First-principles data

crystal	symmetry	functional	average Fermi velocity [10⁵ m/s]	Hill shear modulus [GPa]	Hill-averaged Young's modulus [GPa]	elastic constant C11 [GPa]	elastic constant C12 [GPa]	elastic constant C44 [GPa]
cubic Zn₃Au	Pm3̄m	GGA-PBE	12.12	12.49	35.90	119.2	82.15	9.55